Calculated properties

[rev-vdW-DF2] AlB2N3 (Cm), at 3 GPa: effective mass of electrons = 0.86 m_e
[MS-PBEl] Fe2MnPd intermetallic (Fm-3m, #225): net magnetic moment μ = 2.42 μB per atom
[SevenNet-0 (machine-learned potential)] Mg2SnO4 (Cmc21): average volume per atom = 11.1 A^3/atom
[HSE06] copper tungsten sulfide CuWS4 (P2/c, #13), under 2 GPa: DOS near EF (about ±0.4 eV) = 0.381 states/eV per atom